Relaxed structures from a DFT study of interstitial O near the interface of amorphous ZrO2 on amorphous Al2O3

They can include metastable forms and reference structures, such as a clean host or a free molecule. Learned potentials proposed many of the starting structures, and made any amorphous part.

A periodic cell (Al52O159Zr40, charge -2), relaxed in r2SCAN:
251
Lattice="11 0 0 0 11 0 0 0 23.5601" pbc="T T T"
O 0.715 4.535 0.133
Zr 0.054 6.587 0.076
Zr 4.633 2.301 0.428
Zr 1.14 9.475 0.369
O 9.633 3.093 0.522
O 3.722 5.417 0.502
O 7.04 7.324 0.459
O 2.344 0.161 0.57
Zr 8.162 1.772 0.787
O 10.123 8.292 1.046
Zr 4.508 9.97 0.977
Zr 8.066 8.928 1.103
O 1.67 7.537 1.212
O 4.378 7.771 1.337
O 7.474 5.08 1.494
O 8.611 10.936 1.451
O 0.892 1.948 1.689
Zr 5.381 5.823 1.793
O 6.318 9.829 1.765
O 4.334 1.132 1.994
O 5.048 3.71 1.975
Zr 0.04 3.836 2.147
O 10.262 5.877 2.1
O 0.844 9.775 2.401
O 6.981 1.64 2.555
O 3.407 9.881 2.664
Zr 2.147 0.599 2.772
Zr 10.705 8.006 3.043
O 1.647 4.314 3.096
O 8.524 8.957 3.138
Zr 3.019 7.937 3.189
Zr 8.301 5.362 3.308
O 3.983 6.159 3.336
O 6.684 6.735 3.332
Zr 7.428 10.821 3.446
O 9.513 3.613 3.54
Zr 5.218 2.42 3.58
O 1.331 7.028 3.869
O 9.094 0.729 4.216
O 3.363 1.57 4.159
O 6.972 3.951 4.179
O 9.424 6.947 4.372
O 1.019 0.751 4.461
O 6.097 9.609 4.48
Zr 2.681 5.054 4.612
O 4.425 3.947 4.673
Zr 7.49 7.965 4.867
O 10.962 8.948 4.948
Zr 8.395 2.528 5.009
O 6.52 1.454 5.097
O 3.492 8.448 5.088
Zr 10.451 10.819 5.521
O 1.868 3.43 5.668
O 7.525 6.018 5.698
O 8.545 9.63 5.678
Zr 2.363 1.431 5.994
Zr 5.843 4.784 5.963
Zr 10.89 7.167 6.099
O 1.603 5.952 6.182
Zr 4.792 9.477 6.165
O 10.077 1.99 6.264
O 10.209 5.171 6.286
O 4.164 0.453 6.395
O 4.159 5.936 6.455
O 7.714 3.49 6.681
O 6.517 8.35 6.665
O 1.321 10.866 6.765
O 4.898 3.278 7.172
Zr 0.758 4.134 7.226
Zr 5.811 1.465 7.49
Zr 8.507 5.275 7.521
O 1.127 8.117 7.455
O 7.837 0.837 7.619
O 9.406 7.337 7.623
Zr 7.845 9.719 7.593
O 9.97 10.481 7.598
Zr 2.876 6.925 7.721
O 1.581 2.322 7.944
O 6.439 5.347 7.943
O 3.775 8.771 7.957
O 5.864 10.397 7.971
Zr 9.633 1.619 8.258
O 10.023 3.749 8.438
Zr 0.793 9.897 8.478
O 1.529 5.466 8.566
Zr 5.12 4.276 9.011
O 4.109 1.107 9.078
O 6.257 2.508 9.227
O 4.117 6.097 9.442
O 8.597 5.634 9.533
O 8.395 9.269 9.498
O 0.074 0.761 9.556
Zr 4.342 10.076 9.568
O 3.246 3.659 9.705
O 2.241 10.493 9.803
Zr 2.217 1.821 9.889
Zr 9.474 7.452 9.966
O 0.085 8.705 10.019
O 8.97 2.126 10.1
O 5.782 8.518 10.163
O 2.309 7.418 10.284
Zr 2.176 5.323 10.505
Zr 9.556 4.055 10.629
O 0.951 3.669 10.71
O 5.804 10.975 10.784
Zr 5.484 1.938 11.063
O 5.469 4.102 11.07
O 10.632 6.019 11.111
Zr 4.484 7.313 11.136
Zr 7.28 9.631 11.215
O 3.674 9.154 11.447
Zr 10.173 0.875 11.498
O 3.597 1.698 11.603
Zr 1.551 8.939 11.603
O 8.488 7.882 11.658
O 8.198 0.347 11.933
O 1.233 1.437 11.899
O 8.106 4.36 11.951
O 10.165 2.792 12.228
O 3.236 5.919 12.226
O 6.171 6.582 12.227
Al 6.46 4.833 12.267
O 10.913 10.062 12.254
Al 0.868 3.198 12.471
O 6.345 2.111 12.886
Al 10.739 6.249 12.905
O 1.099 7.465 12.979
Al 2.652 1.228 13.089
O 6.878 9.105 13.134
Al 7.549 7.342 13.199
O 0.661 4.79 13.283
O 2.078 10.409 13.388
Al 8.05 1.336 13.493
O 9.018 6.151 13.556
O 9.844 0.734 13.767
O 2.139 2.892 13.752
Al 2.764 6.611 13.851
O 4.122 0.634 13.985
O 6.564 4.622 14.025
Al 0.284 10.578 14.034
O 3.647 8.173 14.063
Al 8.333 4.524 14.207
O 8.666 2.801 14.322
Al 5.527 1.563 14.394
Al 3.523 9.951 14.461
O 6.932 0.517 14.66
O 4.359 5.889 14.701
Al 6.82 9.752 14.794
Al 1.529 4.175 14.962
O 6.856 7.394 14.96
Al 10.197 2.029 15.088
O 0.793 1.014 15.197
O 1.825 5.994 15.232
Al 4.991 7.551 15.199
Al 5.371 4.641 15.334
O 10.983 9.454 15.358
O 5.16 2.864 15.546
O 5.176 9.531 15.453
O 10.894 3.67 15.57
O 8.27 9.398 15.659
O 9.98 6.752 15.922
O 8.383 4.831 15.988
O 2.854 10.336 16.038
O 9.353 1.157 16.351
Al 8.457 7.729 16.355
O 2.513 4.073 16.53
Al 0.08 8.055 16.48
Al 10.139 5.017 16.577
Al 1.498 0.319 16.68
Al 9.515 10.278 16.704
O 4.484 7.393 16.873
O 5.784 4.883 17.109
Al 2.18 5.941 17.092
Al 4.323 10.211 17.156
Al 5.357 2.426 17.308
O 1.652 7.753 17.293
O 5.071 0.765 17.367
Al 7.571 4.551 17.523
O 9.708 8.633 17.459
O 7.106 2.746 17.621
O 0.524 5.513 17.596
Al 8.401 1.547 17.731
O 7.421 7.159 17.698
O 0.071 10.787 17.655
O 2.294 1.418 17.823
Al 2.41 3.149 18.008
Al 5.724 7.677 18.017
O 8.146 10.828 17.985
O 9.503 4.278 18.147
O 5.594 9.401 18.241
O 2.935 10.031 18.44
O 4.242 3.255 18.541
Al 4.854 5.101 18.686
O 3.144 5.626 18.701
Al 2.059 8.573 18.787
Al 6.984 10.117 19.035
O 1.077 3.507 19.158
Al 10.988 5.03 19.246
O 9.077 1.989 19.293
O 7.548 5.036 19.267
O 5.534 6.673 19.436
Al 10.782 10.513 19.368
Al 2.697 0.445 19.507
Al 7.919 6.849 19.511
O 0.522 8.937 19.626
Al 8.753 3.748 19.763
O 9.631 6.695 19.752
O 7.588 8.69 19.865
O 0.963 0.571 20.076
O 0.97 6.205 20.189
O 2.943 7.953 20.169
O 6.703 0.359 20.33
O 2.795 2.025 20.344
O 5.319 4.457 20.426
Al 1.031 2.312 20.465
Al 3.981 3.245 20.523
Al 10.909 7.566 20.535
O 9.47 10.737 20.532
Al 8.266 1.224 20.71
Al 2.651 6.199 20.674
O 10.175 4.143 20.764
O 3.78 10.621 20.775
O 7.778 2.974 21.046
Al 5.685 6.062 21.22
O 2.939 4.483 21.309
O 7.317 6.82 21.413
Al 3.934 8.839 21.362
Al 5.279 0.274 21.472
O 5.035 2.232 21.572
Al 7.2 8.583 21.578
O 5.631 9.332 21.815
Al 6.352 3.43 21.853
O 4.322 6.975 21.897
O 0.474 2.436 22.149
O 0.025 8.131 22.242
Al 9.57 10.57 22.278
O 8.519 0.975 22.478
Al 10.324 3.858 22.561
O 1.938 6.347 22.551
O 8.407 9.29 22.637
O 6.25 5.014 22.654
O 9.405 5.519 22.926
O 3.077 8.937 23.012
Al 2.464 4.577 23.052
O 0.056 10.966 23.106
O 5.118 0.397 23.238
Al 7.695 5.825 23.332
O 2.753 2.798 23.434
Al 1.28 1.543 23.519
O 6.6 2.663 23.489
Al 3.276 7.121 23.53

A periodic cell (Al52O159Zr40, charge -2), relaxed in r2SCAN:
251
Lattice="11 0 0 0 11 0 0 0 23.5601" pbc="T T T"
O 0.702 4.439 0.11
Zr 0.041 6.494 0.236
Zr 1.163 9.47 0.259
O 2.366 0.142 0.429
Zr 4.633 2.278 0.422
O 3.981 5.322 0.363
O 6.878 7.241 0.422
O 9.606 3.029 0.51
Zr 8.111 1.726 0.71
Zr 4.416 9.99 0.96
O 9.755 8.007 1.093
Zr 7.911 8.877 1.065
O 4.277 7.705 1.353
O 8.493 10.886 1.382
O 7.462 5.034 1.488
O 1.277 7.724 1.536
O 0.908 1.907 1.594
Zr 5.413 5.771 1.83
O 6.178 9.77 1.799
O 4.256 1.058 1.961
O 5.015 3.654 2.017
O 10.224 5.64 2.084
Zr 0.01 3.728 2.16
O 0.538 10.036 2.207
O 6.89 1.616 2.445
O 3.156 9.796 2.565
Zr 2.047 0.592 2.732
Zr 10.653 8.262 2.934
O 1.661 4.268 3.05
O 8.459 9.031 3.128
Zr 2.965 7.852 3.188
Zr 8.362 5.355 3.287
O 3.953 6.083 3.337
O 6.728 6.729 3.314
Zr 7.377 10.841 3.405
Zr 5.189 2.348 3.585
O 9.527 3.57 3.611
O 1.212 7.057 3.965
O 3.312 1.551 4.126
O 9.045 0.722 4.217
O 6.991 3.968 4.194
O 9.445 6.988 4.295
O 0.982 0.762 4.46
O 6.093 9.625 4.487
Zr 2.726 4.89 4.59
O 4.452 3.856 4.76
O 10.992 9.073 4.847
Zr 7.502 7.972 4.854
O 6.528 1.438 5.003
Zr 8.354 2.531 5.041
O 3.477 8.434 5.034
Zr 10.391 10.863 5.545
O 1.775 3.363 5.644
O 7.53 6.046 5.748
O 8.569 9.568 5.739
Zr 0.14 7.158 5.776
Zr 2.362 1.398 5.989
Zr 5.886 4.755 6.029
O 1.725 5.869 6.134
Zr 4.789 9.451 6.147
O 4.198 0.432 6.339
O 10.051 1.978 6.301
O 10.242 5.421 6.456
O 4.239 5.935 6.496
O 6.465 8.319 6.629
O 7.765 3.546 6.706
O 1.329 10.854 6.773
O 4.944 3.232 7.248
Zr 0.734 4.132 7.238
O 1.048 8.047 7.388
O 7.787 0.8 7.638
Zr 5.755 1.369 7.614
Zr 8.477 5.373 7.599
O 9.965 10.479 7.614
Zr 2.911 6.876 7.724
Zr 7.862 9.552 7.655
O 8.932 7.551 7.909
O 3.702 8.755 7.942
O 1.603 2.349 7.954
O 6.434 5.288 8.039
O 5.839 10.302 8.009
Zr 9.552 1.608 8.285
O 10.029 3.749 8.446
Zr 0.765 9.853 8.446
O 1.562 5.439 8.548
O 3.97 1 8.947
Zr 5.119 4.182 9.101
O 6.155 2.373 9.372
O 4.121 6.052 9.468
O 0.039 0.778 9.569
O 8.61 5.595 9.63
O 8.461 9.532 9.64
Zr 4.298 10.043 9.566
O 3.223 3.646 9.795
O 2.177 10.441 9.842
Zr 2.214 1.788 9.867
Zr 9.425 7.515 9.966
O 0.074 8.712 10.027
O 8.945 2.186 10.141
O 5.791 8.515 10.179
O 2.317 7.431 10.259
Zr 2.135 5.345 10.513
Zr 9.623 4.079 10.648
O 0.863 3.71 10.715
O 5.736 10.981 10.788
O 10.655 6.083 11.112
Zr 4.475 7.301 11.128
O 5.56 4.035 11.164
Zr 7.256 9.709 11.233
Zr 5.571 1.905 11.346
Zr 10.145 0.89 11.517
O 3.667 9.149 11.46
O 3.63 1.666 11.593
O 8.401 7.888 11.613
Zr 1.539 8.991 11.57
O 1.242 1.462 11.893
O 8.151 0.447 12.017
O 8.228 4.457 12.165
O 3.214 5.911 12.207
O 6.16 6.573 12.21
O 10.15 2.789 12.288
Al 6.518 4.851 12.322
O 10.873 10.089 12.298
Al 0.86 3.21 12.477
Al 10.776 6.318 12.894
O 1.131 7.508 12.974
Al 2.674 1.249 13.093
Al 7.541 7.357 13.131
O 6.371 2.075 13.162
O 6.946 9.106 13.167
O 0.641 4.819 13.272
O 2.062 10.417 13.386
Al 8.071 1.399 13.62
O 2.141 2.925 13.743
O 9.102 6.348 13.678
Al 2.722 6.631 13.814
O 4.172 0.607 13.948
O 9.86 0.804 13.852
O 3.653 8.161 13.993
O 6.628 4.669 14.07
Al 0.256 10.617 14.072
Al 8.406 4.569 14.159
Al 3.56 9.927 14.356
O 8.703 2.852 14.534
O 4.319 5.888 14.65
O 7.098 0.44 14.804
Al 5.524 1.386 14.777
Al 6.88 9.693 14.815
O 6.798 7.256 14.875
Al 1.557 4.224 14.958
Al 4.957 7.533 15.141
O 0.901 1.038 15.2
Al 10.301 2.081 15.168
O 1.796 6.035 15.213
Al 5.369 4.689 15.294
O 5.224 9.467 15.351
O 10.72 9.628 15.444
O 5.117 2.97 15.507
O 10.927 3.769 15.621
O 8.186 9.104 15.785
O 8.441 5.209 15.945
Al 8.285 7.261 16.032
O 2.979 10.277 15.966
O 10.049 7.048 16.336
O 9.644 1.143 16.528
O 2.542 4.146 16.509
Al 1.717 0.315 16.607
Al 9.213 10.321 16.583
O 5.188 0.848 16.717
Al 10.237 5.19 16.656
O 4.524 7.385 16.83
Al 0.075 8.497 16.824
Al 4.481 10.225 17.016
O 5.821 4.931 17.073
Al 2.179 6.03 17.063
Al 5.396 2.511 17.218
O 1.686 7.784 17.331
O 7.154 2.866 17.527
Al 7.625 4.722 17.521
O 7.886 0.046 17.74
O 2.371 1.48 17.748
Al 8.453 1.688 17.682
O 0.602 5.537 17.711
O 7.498 7.055 17.662
O 0.964 10.167 17.704
O 9.803 9.325 17.924
Al 2.42 3.213 17.976
Al 5.792 7.664 17.958
O 5.756 9.413 18.049
O 9.451 4.327 18.068
O 4.279 3.213 18.476
O 3.357 10.174 18.46
Al 4.895 5.064 18.631
O 3.179 5.575 18.672
Al 2.122 8.877 18.651
Al 7.058 10.147 18.943
O 1.068 3.531 19.128
Al 10.761 10.296 19.181
O 9.122 2.016 19.253
O 7.599 5.096 19.323
Al 0.078 5.103 19.361
O 5.518 6.653 19.352
Al 2.67 0.503 19.451
Al 8.08 6.896 19.493
Al 8.77 3.767 19.735
O 7.654 8.718 19.75
O 0.858 0.601 19.823
O 9.805 6.739 19.764
O 0.698 8.945 19.841
O 3.046 8.016 19.967
O 6.684 0.366 20.245
O 2.725 2.063 20.317
Al 0.93 2.282 20.372
O 5.308 4.426 20.351
O 1.102 6.175 20.407
Al 2.857 6.231 20.391
O 9.456 10.714 20.435
Al 8.28 1.207 20.635
Al 3.927 3.265 20.555
O 10.183 4.153 20.744
Al 0.074 7.569 20.677
O 3.664 10.696 20.861
O 7.77 2.937 20.966
Al 5.8 6.042 21.089
Al 3.902 8.897 21.247
O 2.959 4.571 21.311
O 7.365 6.9 21.301
Al 5.254 0.279 21.435
O 5.009 2.22 21.537
Al 7.203 8.637 21.452
O 5.613 9.342 21.641
O 4.333 6.918 21.716
Al 6.355 3.404 21.781
O 0.439 2.391 22.081
Al 9.549 10.541 22.191
O 8.502 0.951 22.404
O 0.085 8.118 22.398
O 6.391 5.008 22.482
Al 10.322 3.828 22.559
O 8.355 9.284 22.603
O 9.408 5.484 22.924
O 1.968 6.371 22.989
O 3.143 8.86 22.966
O 0.047 10.921 23.008
Al 2.488 4.596 23.058
O 5.174 0.369 23.223
Al 1.307 1.534 23.423
O 6.568 2.689 23.439
O 2.773 2.797 23.378
Al 7.71 5.783 23.361
Al 3.556 7.043 23.368

A periodic cell (Al52O159Zr40), relaxed in r2SCAN:
251
Lattice="11 0 0 0 11 0 0 0 23.5601" pbc="T T T"
Al 3.28 7.126 0.107
O 0.711 4.518 0.151
Zr 0.026 6.564 0.154
Zr 4.644 2.248 0.431
Zr 1.126 9.466 0.389
O 9.61 3.094 0.522
O 7.102 7.263 0.48
O 2.325 0.147 0.581
O 3.732 5.403 0.558
Zr 8.145 1.767 0.812
O 10.119 8.293 1.047
Zr 8.057 8.918 1.059
Zr 4.501 9.971 1.059
O 1.678 7.54 1.27
O 4.388 7.758 1.433
O 8.614 10.924 1.424
O 7.432 4.993 1.588
O 0.859 1.939 1.677
O 6.328 9.802 1.775
Zr 5.348 5.779 1.895
O 4.345 1.066 2
O 5.011 3.658 2.001
O 10.219 5.87 2.116
Zr 0.011 3.808 2.163
O 0.786 9.794 2.401
O 6.968 1.6 2.577
O 3.351 9.862 2.724
Zr 2.103 0.593 2.775
O 1.622 4.319 3.081
Zr 10.645 8.039 3.062
O 8.511 8.925 3.116
Zr 2.974 7.922 3.26
Zr 8.291 5.338 3.396
O 3.939 6.134 3.387
O 6.648 6.701 3.375
Zr 7.433 10.773 3.466
Zr 5.197 2.372 3.594
O 9.498 3.602 3.574
O 1.253 7.049 3.917
O 3.314 1.585 4.131
O 9.092 0.736 4.192
O 6.946 3.916 4.211
O 9.39 6.948 4.401
O 0.995 0.742 4.475
O 6.051 9.556 4.462
Zr 2.662 4.995 4.624
O 4.409 3.905 4.692
Zr 7.458 7.942 4.877
Zr 8.364 2.5 5.022
O 10.904 8.958 4.968
O 6.504 1.42 5.128
O 3.43 8.382 5.167
Zr 10.419 10.832 5.523
O 8.463 9.682 5.635
O 1.817 3.397 5.656
O 7.514 5.975 5.704
Zr 2.35 1.41 5.991
Zr 5.819 4.753 5.982
Zr 10.89 7.148 6.076
O 1.587 5.92 6.175
Zr 4.776 9.447 6.156
O 4.162 0.417 6.303
O 10.045 1.972 6.282
O 10.181 5.171 6.293
O 4.146 5.902 6.45
O 7.702 3.456 6.711
O 6.507 8.312 6.668
O 1.309 10.86 6.784
O 4.855 3.253 7.186
Zr 0.729 4.126 7.22
Zr 5.764 1.423 7.447
Zr 8.483 5.249 7.54
O 1.096 8.093 7.456
O 7.794 0.818 7.646
O 9.365 7.333 7.644
Zr 7.819 9.704 7.579
O 9.931 10.462 7.577
Zr 2.868 6.908 7.688
O 1.56 2.325 7.928
O 5.83 10.365 7.937
O 6.416 5.302 7.972
O 3.757 8.748 7.972
Zr 9.564 1.627 8.258
O 9.997 3.752 8.434
Zr 0.745 9.875 8.463
O 1.532 5.453 8.555
O 3.988 1.024 8.905
Zr 5.086 4.225 9.024
O 6.175 2.429 9.228
O 4.087 6.065 9.422
O 0.001 0.748 9.533
O 8.393 9.306 9.499
Zr 4.306 10.06 9.546
O 8.582 5.601 9.572
Zr 2.229 1.778 9.806
O 3.211 3.643 9.795
O 2.188 10.438 9.833
Zr 9.459 7.464 9.917
O 0.061 8.708 10.04
O 8.94 2.192 10.13
O 5.787 8.511 10.153
O 2.29 7.416 10.292
Zr 2.12 5.34 10.503
O 0.81 3.721 10.645
Zr 9.598 4.081 10.628
O 5.806 10.968 10.701
Zr 5.573 1.907 11.115
O 5.587 4.07 11.067
O 10.639 6.083 11.097
Zr 4.482 7.284 11.077
Zr 7.271 9.634 11.191
Zr 10.144 0.881 11.471
O 3.667 1.581 11.482
O 3.682 9.125 11.459
O 8.45 7.869 11.607
Zr 1.563 8.96 11.578
O 1.256 1.452 11.783
O 8.159 0.382 11.909
O 8.237 4.484 12.143
O 3.255 5.928 12.208
O 6.17 6.587 12.209
O 10.166 2.754 12.297
Al 6.514 4.854 12.277
O 10.907 10.106 12.259
Al 0.878 3.196 12.377
Al 10.767 6.301 12.873
Al 2.681 1.231 12.953
O 6.398 2.118 12.953
O 1.13 7.47 13.029
Al 7.545 7.372 13.129
O 0.673 4.808 13.208
O 6.951 9.121 13.173
O 2.085 10.418 13.367
Al 8.037 1.34 13.515
O 2.259 2.969 13.518
O 9.099 6.34 13.696
O 9.725 0.706 13.829
Al 2.746 6.589 13.81
O 4.166 0.656 13.884
O 6.618 4.66 14.04
Al 0.264 10.653 13.995
Al 8.401 4.572 14.129
O 3.53 8.188 14.163
Al 5.555 1.54 14.43
O 8.602 2.831 14.43
Al 3.523 10.008 14.449
O 6.967 0.476 14.727
O 4.376 5.889 14.68
O 0.843 1.234 14.817
Al 1.524 4.061 14.844
Al 6.825 9.704 14.849
O 6.762 7.338 14.916
Al 10.182 2.119 15.008
Al 4.896 7.557 15.201
Al 5.405 4.646 15.299
O 1.949 5.803 15.253
O 10.81 9.66 15.389
O 5.194 2.868 15.546
O 10.809 3.822 15.459
O 5.149 9.51 15.452
O 8.216 9.182 15.817
O 8.42 5.212 15.966
O 2.958 10.746 15.982
Al 8.203 7.312 16.081
Al 1.994 1.256 16.168
O 2.332 3.106 16.199
O 9.602 1.218 16.43
O 9.986 7.079 16.388
Al 9.311 10.424 16.52
Al 10.236 5.169 16.601
Al 0.047 8.474 16.686
O 4.321 7.389 16.875
Al 2.237 6.256 16.979
O 5.838 4.88 17.07
Al 4.309 10.311 17.177
Al 5.465 2.45 17.305
O 1.623 7.922 17.329
O 5.17 0.794 17.369
O 7.223 2.841 17.527
Al 7.634 4.645 17.499
O 0.718 5.458 17.54
O 0.971 1.153 17.599
Al 8.509 1.661 17.715
O 7.356 7.164 17.673
O 10.312 9.696 17.812
O 7.995 10.988 17.785
Al 2.464 3.446 17.962
Al 5.622 7.652 18.012
O 2.377 1.51 18.076
O 9.57 4.346 18.094
O 3.176 5.195 18.052
O 5.558 9.386 18.199
O 2.994 10.081 18.465
O 4.315 3.149 18.57
Al 4.877 4.989 18.627
Al 2.152 8.637 18.874
Al 6.943 10.202 18.915
O 1.167 3.546 19.206
Al 0.12 5.051 19.239
O 7.61 5.103 19.238
O 9.127 2.042 19.297
O 5.304 6.591 19.361
Al 8.024 6.927 19.443
Al 10.742 10.419 19.388
O 9.762 6.799 19.634
Al 2.695 0.406 19.657
O 7.688 8.806 19.709
Al 8.804 3.817 19.761
O 0.676 8.968 19.79
O 0.921 0.546 20.037
O 1.138 6.232 20.162
O 3.055 7.915 20.182
O 6.703 0.396 20.274
O 5.342 4.418 20.412
O 2.781 1.977 20.536
Al 1.028 2.293 20.455
O 9.453 10.777 20.531
Al 3.986 3.206 20.582
Al 0.015 7.548 20.578
Al 8.267 1.261 20.696
O 10.223 4.24 20.747
O 3.781 10.588 20.857
O 7.825 3.018 21.035
Al 2.696 6.303 21.014
Al 5.718 6.062 21.164
O 7.284 6.915 21.171
O 2.993 4.52 21.354
Al 7.275 8.649 21.424
Al 3.998 8.825 21.425
Al 5.321 0.255 21.485
O 5.08 2.21 21.6
O 5.698 9.331 21.733
Al 6.386 3.44 21.851
O 4.333 6.94 21.945
O 0.438 2.433 22.134
O 0.059 8.062 22.282
Al 9.545 10.616 22.286
O 8.467 0.993 22.473
Al 10.321 3.859 22.56
O 6.36 5.052 22.584
O 8.432 9.278 22.589
O 1.948 6.347 22.66
O 9.395 5.501 22.951
Al 2.479 4.54 23.123
O 3.121 8.911 23.065
O 0.055 10.956 23.086
O 5.147 0.346 23.257
Al 1.261 1.529 23.508
O 6.594 2.7 23.511
O 2.758 2.771 23.452
Al 7.722 5.707 23.511
